Relaxed structures from a DFT study of K on Ga's site in Ga7AlAs8 (F-43m)

They can include metastable forms and reference structures, such as a clean host or a free molecule. Learned potentials proposed many of the starting structures, and made any amorphous part.

A periodic cell (Al8As64Ga55K, charge -1, atomic moments summing to 0.6 μB), relaxed in r2SCAN:
128
Lattice="-11.3396 0 11.3396 0 11.3396 11.3396 -11.3396 11.3396 0" pbc="T T T"
As -4.242 4.292 1.45
As -7.084 7.103 1.427
As -9.91 9.961 1.444
K -11.501 13.381 2.617
Ga -5.664 2.843 2.832
Ga -8.501 5.678 2.839
Ga -11.336 8.524 2.839
Ga -2.772 5.658 2.919
As -1.365 4.224 4.23
As -4.238 1.451 4.27
As -7.079 4.263 4.256
As -9.918 7.101 4.255
As -4.241 7.08 4.261
As -7.034 9.879 4.256
As -12.728 9.962 4.266
As -9.608 12.539 4.583
Ga -0.042 5.646 5.633
Ga -5.663 0.012 5.666
Ga -8.501 2.847 5.67
Ga -2.796 2.934 5.661
Ga -11.333 5.682 5.675
Al -5.666 5.682 5.677
Ga -14.157 8.531 5.675
Ga -8.501 8.518 5.681
Al -11.285 11.339 5.744
As -7.088 1.422 7.087
As -9.921 4.257 7.093
As -4.272 4.254 7.097
As -12.746 7.1 7.094
As -7.087 7.09 7.089
As -1.421 7.066 7.072
As -15.583 9.941 7.094
As -9.928 9.882 7.138
As -4.256 9.926 7.083
As -12.757 12.782 7.083
As -7.053 12.782 7.121
As -9.922 15.627 7.094
Ga -8.508 0.007 8.511
Ga -11.345 2.839 8.514
Ga -14.165 5.684 8.51
Ga -8.496 5.673 8.513
Ga -2.837 5.662 8.501
Ga -17.004 8.518 8.513
Ga -11.322 8.484 8.547
Ga -5.673 8.511 8.507
Ga -8.499 11.348 8.5
Ga -14.153 11.358 8.511
Ga -17 14.175 8.508
Ga -11.328 14.188 8.499
As -1.427 9.846 9.843
As -9.905 1.447 9.936
As -7.071 4.245 9.91
As -12.725 4.291 9.933
As -15.58 7.104 9.933
As -9.913 7.078 9.934
As -4.258 7.079 9.916
As -18.414 9.947 9.934
As -12.75 9.923 9.937
As -7.085 9.931 9.926
As -15.58 12.764 9.934
As -9.916 12.768 9.925
As -4.302 12.783 9.872
As -12.744 15.605 9.928
As -7.081 15.614 9.931
As -9.914 18.447 9.934
Ga -5.673 5.666 11.338
Ga -8.498 8.504 11.342
Ga -11.328 11.346 11.345
Al -5.675 11.355 11.333
Ga -14.162 14.19 11.344
Ga -8.5 14.189 11.343
Al -11.335 17.028 11.339
Ga -14.184 19.826 11.335
Ga -8.52 2.931 11.38
Ga -17.003 5.689 11.351
Al -11.269 5.667 11.39
Ga -19.837 8.534 11.351
Ga -14.151 8.503 11.368
Al -17.005 11.366 11.361
As -2.006 12.219 12.169
As -4.332 9.85 12.748
As -9.938 4.253 12.786
As -12.743 7.075 12.773
As -7.099 7.066 12.757
As -15.584 9.93 12.759
As -9.917 9.924 12.762
As -18.432 12.784 12.759
As -12.749 12.764 12.762
As -7.085 12.767 12.76
As -15.586 15.6 12.763
As -9.922 15.609 12.755
As -12.749 18.439 12.763
Ga -8.54 5.646 14.137
Ga -16.966 8.486 14.188
Ga -11.334 8.497 14.182
Ga -2.951 11.248 14.199
Ga -19.772 11.343 14.235
Ga -14.168 11.343 14.183
Ga -8.501 11.343 14.176
Ga -17.015 14.189 14.187
Ga -11.33 14.184 14.176
Ga -14.169 17.02 14.178
Ga -17.058 19.796 14.182
As -9.923 7.076 15.593
As -12.747 9.929 15.597
As -7.089 9.923 15.597
As -15.587 12.769 15.595
As -9.917 12.765 15.595
As -18.409 15.634 15.592
As -12.748 15.603 15.595
As -15.574 18.445 15.599
Ga -14.169 8.507 17.01
Ga -8.515 8.502 17.003
Al -11.338 11.35 17.009
Ga -17.013 11.356 17.014
Ga -14.172 14.189 17.014
Al -16.998 17.037 17.009
Ga -19.767 14.234 17.075
As -9.922 9.929 18.418
As -12.754 12.766 18.426
As -15.585 15.618 18.423
As -18.421 18.446 18.431
Ga -11.332 8.459 19.788
Ga -14.185 11.349 19.833
Ga -17.015 14.206 19.829
Ga -19.843 17.029 19.853
Ga -11.319 11.248 22.561
Ga -14.263 14.266 22.591

A periodic cell (Al8As64Ga55K, charge -1, atomic moments summing to 0.6 μB), relaxed in r2SCAN:
128
Lattice="-11.3396 0 11.3396 0 11.3396 11.3396 -11.3396 11.3396 0" pbc="T T T"
As -1.809 1.118 1.035
As -4.265 4.294 1.431
As -7.095 7.103 1.418
As -9.931 9.947 1.416
Ga -11.345 8.52 2.834
Ga -2.775 5.63 2.896
K -11.12 13.325 2.913
As -1.373 4.186 4.201
As -7.092 4.262 4.249
As -7.007 9.843 4.244
As -4.261 1.449 4.267
As -4.228 7.05 4.256
As -9.927 7.099 4.25
As -12.757 9.952 4.25
As -9.31 12.156 4.874
Ga -2.816 2.926 5.649
Ga -0.075 5.641 5.614
Ga -11.347 5.682 5.668
Al -5.67 5.672 5.673
Ga -14.179 8.522 5.662
Ga -8.505 8.514 5.68
Ga -2.839 8.501 5.664
Ga -5.69 11.355 5.68
Al -11.338 11.286 5.767
As -7.099 1.423 7.082
As -9.93 4.259 7.084
As -4.274 4.252 7.097
As -12.76 7.101 7.085
As -7.091 7.084 7.086
As -1.426 7.077 7.076
As -15.599 9.935 7.084
As -4.264 9.923 7.078
As -12.779 12.776 7.076
As -7.038 12.81 7.141
As -9.947 15.62 7.071
As -9.944 9.854 7.159
Ga -8.5 5.666 8.51
Ga -2.841 5.666 8.498
Ga -5.678 8.507 8.504
Ga -14.168 11.346 8.505
Ga -8.499 11.348 8.486
Ga -17.003 14.167 8.503
Ga -11.339 14.176 8.489
Ga -8.52 17.015 8.494
Ga -11.333 8.459 8.56
As -9.916 1.448 9.921
As -7.067 4.245 9.904
As -12.746 4.294 9.912
As -15.6 7.101 9.918
As -9.917 7.062 9.938
As -4.257 7.085 9.917
As -18.432 9.939 9.922
As -12.763 9.912 9.93
As -7.091 9.93 9.918
As -1.435 9.874 9.865
As -15.589 12.752 9.93
As -9.927 12.758 9.914
As -4.28 12.763 9.893
As -12.755 15.595 9.918
As -7.094 15.61 9.923
As -9.928 18.433 9.922
Ga -17.026 5.692 11.338
Ga -5.675 5.671 11.335
Ga -19.854 8.522 11.332
Ga -8.506 8.503 11.333
Ga -2.844 8.496 11.337
Ga -11.343 11.34 11.333
Al -17.017 11.351 11.349
Al -5.687 11.354 11.331
Ga -14.174 14.182 11.337
Ga -8.515 14.183 11.33
Al -11.349 17.019 11.332
Ga -8.53 2.929 11.357
Al -11.296 5.661 11.373
Ga -14.17 8.499 11.353
As -15.596 9.918 12.75
As -4.307 9.886 12.74
As -18.439 12.781 12.738
As -9.933 15.603 12.748
As -9.951 4.257 12.756
As -12.761 7.07 12.759
As -7.091 7.085 12.75
As -9.932 9.918 12.751
As -12.763 12.755 12.754
As -7.1 12.765 12.752
As -15.599 15.592 12.756
As -12.759 18.434 12.757
Ga -8.551 5.657 14.109
Ga -16.946 8.452 14.181
Ga -11.349 8.491 14.169
Ga -5.701 8.482 14.174
Ga -19.739 11.274 14.179
Ga -14.184 11.334 14.173
Ga -8.515 11.338 14.164
Ga -2.932 11.298 14.188
Ga -17.028 14.179 14.181
Ga -11.345 14.179 14.166
Ga -5.677 14.184 14.162
Ga -14.181 17.013 14.169
Ga -8.512 17.016 14.169
As -9.94 7.069 15.58
As -12.76 9.922 15.587
As -7.101 9.922 15.588
As -15.602 12.759 15.588
As -9.929 12.76 15.585
As -18.437 15.628 15.571
As -12.76 15.599 15.589
As -15.591 18.434 15.589
Ga -8.53 8.494 16.991
Al -11.352 11.346 16.998
Ga -5.68 11.349 17
Ga -14.19 14.185 17.003
Ga -8.513 14.184 17
Al -17.022 17.025 16.997
Ga -19.791 14.226 17.057
As -9.933 9.929 18.408
As -12.766 12.765 18.415
As -15.598 15.616 18.415
As -18.438 18.437 18.419
Ga -11.338 8.476 19.802
Ga -14.186 11.346 19.826
Ga -8.52 11.345 19.84
Ga -11.357 14.183 19.842
Ga -14.182 17.027 19.83
Ga -17.022 19.853 19.839
Ga -16.993 14.206 19.858
Ga -11.343 11.294 22.582
Ga -14.266 14.268 22.59

A periodic cell (Al4As32Ga27K, charge -1, atomic moments summing to 0.6 μB), relaxed in r2SCAN:
64
Lattice="0 11.3396 0 -11.3396 0 0 0 0 11.3396" pbc="T T T"
Al -11.249 5.621 0.05
Ga -5.631 5.649 0.008
Ga -8.524 2.916 0.056
As -1.946 0.75 0.749
As -7.083 1.423 1.411
As -4.176 4.241 1.44
As -7.107 7.021 1.416
As -1.384 7.08 1.403
As -4.366 9.804 1.407
As -9.841 9.915 1.448
As -10.003 4.155 1.494
K -0.923 2.483 2.706
Ga -5.661 2.835 2.82
Ga -8.562 5.592 2.771
Ga -5.75 8.437 2.84
Ga -11.324 8.509 2.822
Ga -2.941 11.185 2.808
Ga -8.475 0.043 2.912
Ga -2.818 5.746 2.891
As -9.92 1.443 4.213
As -4.194 1.444 4.234
As -7.091 4.244 4.234
As -9.874 7.107 4.236
As -1.384 9.938 4.247
As -4.299 7.109 4.264
As -7.047 9.924 4.26
As -1.509 4.552 4.517
Al -11.234 0.026 5.645
Ga -8.514 2.778 5.614
Ga -2.82 8.509 5.647
Ga -5.614 0.003 5.657
Ga -2.817 2.912 5.721
Al -5.68 5.651 5.662
Ga -8.475 8.522 5.671
Ga -11.234 5.764 5.759
As -7.081 1.405 7.043
As -1.381 1.419 7.061
As -9.862 4.243 7.099
As -4.295 4.254 7.115
As -7.074 7.08 7.087
As -1.41 7.119 7.11
As -9.919 9.901 7.095
As -4.223 9.918 7.085
Ga -2.814 0.019 8.487
Ga -11.323 2.836 8.493
Ga -5.739 2.834 8.465
Ga -8.476 5.672 8.537
Ga -2.823 5.658 8.496
Ga -11.319 8.489 8.504
Ga -5.66 8.502 8.499
Ga -8.485 11.331 8.477
As -4.345 1.411 9.832
As -9.857 1.446 9.903
As -7.069 4.244 9.938
As -1.381 4.264 9.918
As -9.932 7.072 9.925
As -4.236 7.075 9.917
As -7.088 9.912 9.917
As -1.399 9.9 9.895
Ga -2.897 2.824 11.197
Ga -8.486 8.466 11.331
Ga -2.823 8.489 11.338
Ga -11.182 11.279 11.281
Al -5.686 11.333 11.336

A periodic cell (Al8As64Ga55K, charge -1, atomic moments summing to 0.6 μB), relaxed in r2SCAN:
128
Lattice="-11.3396 0 11.3396 0 11.3396 11.3396 -11.3396 11.3396 0" pbc="T T T"
As -4.199 4.255 1.441
As -7.068 7.089 1.414
As -9.873 9.929 1.452
K -0.919 2.605 2.68
Ga -5.651 2.839 2.835
Ga -8.494 5.676 2.834
Ga -11.336 8.514 2.827
Ga -8.517 11.404 2.913
As -4.203 1.441 4.248
As -9.963 12.811 4.21
As -7.075 4.257 4.253
As -9.916 7.094 4.253
As -4.301 7.141 4.257
As -12.724 9.943 4.262
As -7.09 9.938 4.256
As -1.612 4.595 4.591
Al -11.243 11.378 5.645
Ga -8.538 14.126 5.614
Ga -8.495 2.838 5.673
Ga -11.333 5.672 5.671
Al -5.668 5.679 5.675
Ga -14.16 8.515 5.655
Ga -8.5 8.518 5.675
Ga -5.672 11.342 5.675
Ga -16.973 11.353 5.665
Ga -14.19 14.222 5.756
As -7.068 1.417 7.084
As -9.916 4.254 7.094
As -4.305 4.26 7.14
As -12.757 7.09 7.084
As -7.089 7.088 7.086
As -1.413 7.118 7.118
As -15.568 9.93 7.091
As -9.932 9.911 7.097
As -4.25 9.923 7.088
As -12.723 12.76 7.075
As -7.119 12.759 7.056
As -9.877 15.589 7.1
Ga -11.338 2.829 8.514
Ga -14.163 5.662 8.506
Ga -8.5 5.678 8.518
Ga -16.994 8.511 8.509
Ga -11.336 8.504 8.507
Ga -5.673 8.507 8.506
Ga -19.828 11.345 8.506
Ga -8.508 11.336 8.493
Ga -2.837 11.339 8.508
Ga -14.151 11.363 8.501
Ga -17.036 14.18 8.543
Ga -11.332 14.192 8.501
Ga -14.174 17.012 8.509
As -4.343 12.769 9.835
As -9.874 1.45 9.924
As -12.728 4.271 9.934
As -7.098 4.254 9.942
As -15.57 7.093 9.928
As -9.933 7.094 9.915
As -4.254 7.086 9.923
As -18.407 9.931 9.928
As -12.751 9.93 9.924
As -7.096 9.923 9.921
As -1.395 9.895 9.894
As -15.59 12.76 9.925
As -9.916 12.765 9.922
As -12.75 15.602 9.927
As -7.065 15.602 9.93
As -9.909 18.437 9.925
Ga -5.678 5.674 11.343
Ga -19.829 8.512 11.344
Ga -8.507 8.494 11.335
Ga -2.838 8.507 11.335
Ga -22.568 11.29 11.29
Ga -11.33 11.344 11.342
Al -5.671 11.333 11.329
Ga -14.176 14.185 11.339
Ga -8.492 14.181 11.339
Al -11.33 17.022 11.336
Ga -8.531 2.913 11.409
Al -11.25 5.644 11.379
Ga -16.974 5.668 11.352
Ga -14.154 8.51 11.356
Al -17.007 11.359 11.354
As -1.98 12.114 12.109
As -9.996 4.191 12.821
As -7.13 7.048 12.762
As -12.728 7.082 12.752
As -4.354 9.826 12.761
As -15.591 9.929 12.757
As -9.916 9.922 12.763
As -18.434 12.763 12.76
As -12.756 12.761 12.757
As -7.071 12.761 12.757
As -15.596 15.596 12.762
As -9.917 15.599 12.756
As -12.753 18.431 12.753
Ga -8.558 5.6 14.124
Ga -14.184 5.757 14.216
Ga -17.032 8.541 14.178
Ga -11.334 8.502 14.19
Ga -14.177 11.343 14.181
Ga -8.493 11.343 14.176
Ga -17.03 14.183 14.181
Ga -11.334 14.179 14.175
Ga -14.177 17.019 14.173
Ga -17.075 19.776 14.179
Ga -14.259 22.547 14.163
As -9.879 7.103 15.587
As -12.752 9.93 15.598
As -7.068 9.935 15.598
As -15.596 12.765 15.594
As -9.917 12.759 15.597
As -18.441 15.601 15.598
As -12.756 15.596 15.592
As -15.596 18.427 15.598
Ga -14.171 8.51 17.011
Al -11.332 11.341 17.018
Ga -14.177 14.177 17.016
Al -17.012 17.007 17.002
Ga -19.822 19.863 17.016
Ga -22.584 17.102 17.099
As -9.909 9.928 18.432
As -12.754 12.756 18.428
As -15.599 15.601 18.424
As -18.41 18.433 18.432
Ga -17.066 14.179 19.781
Ga -22.667 19.843 19.838
Ga -19.824 17.019 19.861
Ga -14.245 14.176 22.558

A periodic cell (Al4As32Ga27K, charge -1, atomic moments summing to 0.6 μB), relaxed in r2SCAN with forces of up to 0.12 eV/Å left:
64
Lattice="0 11.3396 0 -11.3396 0 0 0 0 11.3396" pbc="T T T"
Ga -5.694 5.665 0.044
Ga -8.51 8.482 0.032
Ga -2.835 8.501 0.035
Al -5.682 11.336 0.041
As -1.919 0.918 1.02
As -9.395 4.795 0.961
As -7.096 1.394 1.465
As -4.254 4.268 1.478
As -7.06 7.117 1.479
As -1.44 7.079 1.46
As -9.907 9.922 1.47
As -4.281 9.895 1.452
K -11.32 2.803 1.942
Ga -5.682 2.83 2.863
Ga -8.454 5.715 2.929
Ga -5.668 8.504 2.86
Ga -0.004 8.494 2.858
Ga -8.525 0.02 2.957
Ga -2.816 5.661 2.957
Ga -2.923 11.26 2.968
As -9.963 1.46 4.231
As -1.356 4.214 4.205
As -4.256 1.445 4.318
As -7.081 4.237 4.319
As -9.94 7.089 4.315
As -4.276 7.106 4.285
As -7.062 9.911 4.28
As -1.396 9.919 4.308
Al -11.273 0.05 5.663
Ga -5.682 0.003 5.702
Ga -8.557 2.776 5.665
Ga -2.771 2.919 5.658
Ga -0.062 5.619 5.666
Al -5.663 5.671 5.709
Ga -8.505 8.519 5.7
Ga -2.839 8.493 5.694
As -7.103 1.42 7.104
As -1.409 1.427 7.08
As -9.929 4.247 7.102
As -4.219 4.264 7.093
As -7.089 7.091 7.117
As -1.421 7.074 7.098
As -4.251 9.926 7.106
As -9.914 9.957 7.095
Ga -5.665 2.857 8.44
Ga -11.323 8.508 8.436
Ga -8.505 0 8.545
Ga -2.828 0.02 8.496
Ga -0.005 2.831 8.518
Ga -8.517 5.67 8.53
Ga -2.836 5.672 8.546
Ga -5.668 8.51 8.53
As -4.329 1.401 9.873
As -7.036 4.243 9.881
As -9.947 7.142 9.882
As -1.433 9.862 9.863
As -9.927 1.428 9.969
As -1.405 4.248 9.971
As -4.266 7.082 9.966
As -7.091 9.916 9.964
Ga -8.415 2.856 11.335
Ga -2.962 2.855 11.278
Al -11.321 5.758 11.327
Ga -11.323 11.217 11.278

A periodic cell (Al4As32Ga27K, charge -1, net moment 1 μB), relaxed in HSE06:
64
Lattice="0 11.3396 0 -11.3396 0 0 0 0 11.3396" pbc="T T T"
Al -5.671 0.024 0.017
Ga -8.55 2.965 0.042
Ga -2.834 8.52 0.008
Ga -8.516 8.553 0.007
Al -11.284 5.651 0.075
As -1.941 1.032 0.896
As -7.089 1.469 1.4
As -4.26 4.334 1.445
As -7.13 7.09 1.414
As -1.412 7.109 1.421
As -4.336 9.854 1.427
As -9.934 10.002 1.432
As -10.015 4.201 1.51
K -0.016 1.841 2.826
Ga -5.665 2.861 2.829
Ga -8.577 5.66 2.771
Ga -5.67 8.403 2.843
Ga -11.334 8.532 2.83
Ga -2.958 11.295 2.825
Ga -2.772 5.676 2.907
Ga -8.382 11.32 2.858
As -1.325 4.208 4.156
As -7.067 4.328 4.221
As -7.013 9.858 4.246
As -1.399 9.989 4.239
As -4.244 1.466 4.263
As -9.927 7.109 4.251
As -4.218 7.091 4.283
As -9.429 1.038 4.766
Ga -2.793 2.966 5.629
Ga -0.067 5.666 5.605
Ga -5.674 0.033 5.657
Ga -8.442 2.983 5.718
Al -5.66 5.699 5.688
Ga -8.51 8.523 5.67
Ga -2.831 8.566 5.666
Al -11.316 11.292 5.793
As -1.432 7.098 7.047
As -7.07 1.458 7.101
As -1.423 1.463 7.069
As -9.944 4.332 7.094
As -4.267 4.27 7.099
As -7.086 7.115 7.094
As -4.255 9.971 7.09
As -9.929 9.854 7.172
Ga -8.509 0.029 8.499
Ga -2.821 0.038 8.503
Ga -5.668 2.845 8.51
Ga -11.333 2.857 8.492
Ga -8.501 5.709 8.531
Ga -2.846 5.706 8.486
Ga -11.334 8.403 8.512
Ga -5.669 8.539 8.505
As -1.417 9.854 9.845
As -4.272 1.443 9.913
As -9.906 1.468 9.924
As -7.08 4.265 9.914
As -1.384 4.327 9.898
As -4.259 7.113 9.923
As -7.088 9.961 9.926
As -9.923 7.079 9.978
Ga -0.014 11.304 11.21
Ga -2.899 2.994 11.267
Ga -5.696 5.705 11.335

A periodic cell (Al4As32Ga27K, charge -2), relaxed in HSE06 with forces of up to 0.10 eV/Å left:
64
Lattice="0 11.3396 0 -11.3396 0 0 0 0 11.3396" pbc="T T T"
Ga -2.881 2.73 0.033
Ga -5.693 5.646 0.024
Ga -8.548 8.477 0.025
Ga -2.841 8.485 0.009
Al -5.711 11.32 0.025
Ga -0.12 11.316 0.04
As -9.207 4.972 0.692
As -1.478 1.386 1.435
As -4.265 4.226 1.439
As -1.46 7.044 1.446
As -9.959 9.92 1.441
As -4.258 9.917 1.411
As -7.135 1.378 1.457
As -7.031 7.146 1.451
K -10.694 3.125 2.344
Ga -5.624 8.526 2.842
Ga -0.02 8.472 2.847
Ga -2.842 11.325 2.805
Ga -5.693 2.812 2.851
Ga -2.85 5.615 2.929
Ga -8.45 5.722 2.861
Ga -8.551 11.3 2.947
As -1.383 4.201 4.204
As -4.248 1.398 4.26
As -7.133 4.203 4.291
As -9.955 7.049 4.29
As -4.292 7.073 4.269
As -7.058 9.884 4.265
As -1.441 9.901 4.264
As -9.926 1.294 4.392
Ga -2.792 2.867 5.621
Ga -8.547 2.729 5.717
Al -5.697 5.633 5.677
Ga -0.103 5.613 5.67
Ga -8.515 8.484 5.671
Ga -2.853 8.471 5.672
Ga -5.678 11.331 5.677
Al -0.005 11.285 5.714
As -7.069 1.393 7.126
As -1.437 1.402 7.088
As -9.957 4.228 7.094
As -4.227 4.239 7.053
As -7.106 7.058 7.098
As -1.433 7.086 7.107
As -9.923 9.897 7.098
As -4.262 9.905 7.094
Ga -5.611 2.82 8.448
Ga -0.021 2.812 8.531
Ga -8.541 5.65 8.522
Ga -2.842 5.642 8.515
Ga -5.684 8.486 8.514
Ga -0.015 8.52 8.47
Ga -8.526 11.322 8.527
Ga -2.855 11.336 8.517
As -7.006 4.227 9.833
As -4.307 1.386 9.916
As -9.982 7.129 9.873
As -4.269 7.061 9.937
As -7.114 9.892 9.947
As -1.439 9.89 9.895
As -9.959 1.376 9.962
As -1.462 4.21 9.963
Ga -8.419 2.818 11.248
Al -0.033 5.706 11.295

A periodic cell (Al4As32Ga27K), relaxed in DD-RSH-CAM:
64
Lattice="0 11.3396 0 -11.3396 0 0 0 0 11.3396" pbc="T T T"
Al -5.689 0.009 0.035
Ga -2.839 8.5 0.006
Ga -8.536 8.585 0.028
Ga -8.575 2.969 0.062
Al -11.279 5.635 0.099
As -1.974 1.127 0.874
As -7.09 1.477 1.399
As -7.16 7.092 1.412
As -1.404 7.106 1.421
As -4.344 9.838 1.417
As -4.285 4.374 1.455
As -9.958 10.054 1.454
As -10.077 4.142 1.56
K -11.33 1.658 2.834
Ga -5.66 2.859 2.824
Ga -8.609 5.645 2.761
Ga -5.664 8.369 2.84
Ga -11.335 8.539 2.829
Ga -2.983 11.308 2.802
Ga -2.739 5.66 2.914
Ga -8.346 11.326 2.884
As -1.275 4.138 4.104
As -7.035 4.367 4.201
As -9.932 7.109 4.246
As -1.379 10.033 4.222
As -4.242 1.473 4.26
As -4.187 7.084 4.289
As -7.003 9.827 4.255
As -9.378 1.101 4.826
Ga -5.655 0.012 5.635
Ga -2.777 2.969 5.609
Ga -0.081 5.654 5.572
Ga -8.429 3.102 5.729
Al -5.64 5.711 5.693
Ga -8.508 8.5 5.676
Ga -2.817 8.596 5.65
Al -11.302 11.298 5.825
As -1.438 7.097 7.016
As -7.107 1.4 7.067
As -1.419 1.469 7.064
As -4.264 4.254 7.089
As -9.959 4.372 7.116
As -7.077 7.104 7.098
As -4.253 9.968 7.089
As -9.923 9.836 7.177
Ga -8.529 0.008 8.526
Ga -2.799 0.019 8.485
Ga -5.668 2.833 8.506
Ga -11.331 2.857 8.488
Ga -2.856 5.72 8.464
Ga -11.335 8.37 8.51
Ga -5.67 8.538 8.505
Ga -8.493 5.722 8.555
As -1.425 9.828 9.837
As -4.239 1.39 9.946
As -9.912 1.476 9.926
As -7.086 4.243 9.918
As -1.366 4.364 9.869
As -4.267 7.107 9.918
As -7.085 9.96 9.934
As -9.924 7.078 10.009
Ga -0.049 11.32 11.182
Ga -2.91 3.108 11.252
Ga -5.723 5.72 11.326

A periodic cell (Al4As32Ga27K, charge -1, net moment 1 μB), relaxed in DD-RSH-CAM:
64
Lattice="0 11.3396 0 -11.3396 0 0 0 0 11.3396" pbc="T T T"
Al -5.671 0.025 0.018
Ga -2.833 8.522 0.009
Ga -8.518 8.558 0.01
Ga -8.56 2.972 0.05
Al -11.283 5.644 0.084
As -1.939 1.034 0.896
As -7.088 1.473 1.393
As -4.259 4.34 1.449
As -7.138 7.086 1.414
As -1.409 7.105 1.419
As -4.338 9.858 1.427
As -9.937 10.008 1.435
As -10.043 4.183 1.53
K -0.015 1.822 2.828
Ga -5.663 2.861 2.829
Ga -8.588 5.652 2.768
Ga -5.671 8.398 2.842
Ga -11.332 8.53 2.831
Ga -2.958 11.3 2.828
Ga -2.761 5.668 2.91
Ga -8.381 11.322 2.854
As -1.299 4.185 4.13
As -7.063 4.335 4.218
As -7.013 9.858 4.244
As -1.394 9.995 4.238
As -4.241 1.471 4.268
As -9.927 7.106 4.251
As -4.215 7.086 4.285
As -9.432 1.037 4.769
Ga -2.783 2.974 5.619
Ga -0.071 5.659 5.595
Ga -5.676 0.035 5.656
Ga -8.445 2.993 5.716
Al -5.659 5.698 5.688
Ga -8.512 8.524 5.668
Ga -2.83 8.57 5.665
Al -11.322 11.294 5.795
As -1.431 7.095 7.04
As -7.074 1.462 7.096
As -1.424 1.466 7.065
As -9.949 4.337 7.094
As -4.266 4.268 7.095
As -7.085 7.114 7.09
As -4.255 9.975 7.091
As -9.933 9.857 7.17
Ga -8.51 0.032 8.498
Ga -2.819 0.041 8.506
Ga -5.669 2.845 8.51
Ga -11.332 2.857 8.492
Ga -8.502 5.709 8.533
Ga -2.846 5.707 8.484
Ga -11.334 8.398 8.512
Ga -5.668 8.539 8.506
As -1.414 9.854 9.845
As -4.272 1.444 9.921
As -9.902 1.473 9.925
As -7.083 4.261 9.916
As -1.377 4.334 9.899
As -4.258 7.114 9.925
As -7.085 9.965 9.928
As -9.927 7.074 9.987
Ga -0.01 11.308 11.208
Ga -2.895 3.003 11.27
Ga -5.698 5.705 11.335

A periodic cell (Al4As32Ga27K, charge -2), relaxed in DD-RSH-CAM:
64
Lattice="0 11.3396 0 -11.3396 0 0 0 0 11.3396" pbc="T T T"
Ga -2.881 2.731 0.037
Ga -5.701 5.649 0.022
Ga -8.545 8.472 0.022
Ga -2.843 8.483 0.008
Al -5.714 11.318 0.025
Ga -0.117 11.315 0.044
As -9.202 4.98 0.681
As -1.468 1.394 1.444
As -4.272 4.23 1.435
As -1.456 7.042 1.441
As -9.954 9.915 1.438
As -4.253 9.928 1.406
As -7.137 1.372 1.454
As -7.029 7.151 1.456
K -10.678 3.141 2.339
Ga -5.697 2.812 2.848
Ga -5.614 8.53 2.843
Ga -0.017 8.471 2.847
Ga -2.84 11.331 2.811
Ga -2.851 5.614 2.924
Ga -8.448 5.721 2.863
Ga -8.555 11.298 2.947
As -1.38 4.198 4.199
As -4.256 1.4 4.262
As -7.133 4.201 4.297
As -9.955 7.046 4.289
As -4.294 7.065 4.277
As -7.059 9.88 4.264
As -1.438 9.902 4.267
As -9.941 1.296 4.386
Ga -2.788 2.859 5.619
Ga -8.551 2.726 5.717
Al -5.703 5.633 5.68
Ga -0.1 5.611 5.672
Ga -8.517 8.482 5.672
Ga -2.857 8.474 5.673
Ga -5.681 11.328 5.678
Al -0.009 11.285 5.715
As -4.223 4.244 7.041
As -7.068 1.393 7.128
As -1.434 1.398 7.093
As -9.95 4.231 7.098
As -7.105 7.056 7.098
As -1.439 7.083 7.103
As -9.925 9.902 7.095
As -4.268 9.902 7.098
Ga -5.601 2.82 8.443
Ga -0.017 2.814 8.531
Ga -2.844 5.64 8.517
Ga -8.541 5.654 8.529
Ga -5.688 8.484 8.518
Ga -0.018 8.522 8.464
Ga -8.527 11.324 8.527
Ga -2.859 11.332 8.518
As -7.002 4.225 9.828
As -4.31 1.38 9.922
As -9.99 7.13 9.876
As -4.27 7.059 9.937
As -7.114 9.896 9.948
As -1.439 9.89 9.897
As -9.96 1.375 9.964
As -1.461 4.209 9.966
Ga -8.417 2.815 11.245
Al -0.035 5.703 11.295

A periodic cell (Al4As32Ga27K), relaxed in HSE06:
64
Lattice="0 11.3396 0 -11.3396 0 0 0 0 11.3396" pbc="T T T"
Al -5.687 0.007 0.034
Ga -2.84 8.5 0.006
Ga -8.531 8.58 0.023
Ga -8.567 2.964 0.056
Al -11.279 5.644 0.088
As -1.977 1.121 0.871
As -7.089 1.474 1.405
As -4.282 4.369 1.45
As -7.15 7.097 1.41
As -1.406 7.107 1.422
As -4.341 9.835 1.418
As -10.055 4.162 1.545
As -9.955 10.043 1.451
K -11.332 1.672 2.833
Ga -5.663 2.863 2.823
Ga -8.596 5.654 2.763
Ga -5.665 8.378 2.841
Ga -11.337 8.537 2.83
Ga -2.983 11.304 2.799
Ga -2.75 5.67 2.912
Ga -8.349 11.323 2.886
As -1.297 4.162 4.126
As -7.039 4.362 4.207
As -9.932 7.108 4.245
As -1.385 10.026 4.223
As -4.247 1.47 4.254
As -4.194 7.093 4.286
As -7.006 9.829 4.257
As -9.374 1.101 4.823
Ga -5.653 0.009 5.635
Ga -2.786 2.962 5.618
Ga -0.078 5.663 5.583
Ga -8.427 3.093 5.729
Al -5.639 5.713 5.693
Ga -8.507 8.499 5.676
Ga -2.818 8.591 5.652
Al -11.299 11.296 5.823
As -1.438 7.101 7.026
As -7.104 1.392 7.068
As -1.417 1.467 7.069
As -4.267 4.254 7.096
As -9.953 4.367 7.113
As -7.08 7.105 7.1
As -4.253 9.965 7.088
As -9.921 9.834 7.176
Ga -8.53 0.004 8.527
Ga -2.799 0.015 8.483
Ga -5.668 2.832 8.507
Ga -11.333 2.86 8.487
Ga -2.857 5.719 8.465
Ga -11.335 8.379 8.511
Ga -5.67 8.536 8.505
Ga -8.493 5.722 8.552
As -1.426 9.83 9.84
As -4.236 1.387 9.941
As -9.918 1.473 9.923
As -7.084 4.247 9.916
As -1.375 4.358 9.87
As -4.266 7.107 9.918
As -7.085 9.956 9.931
As -9.919 7.085 9.997
Ga -0.051 11.317 11.185
Ga -2.91 3.099 11.252
Ga -5.72 5.719 11.325
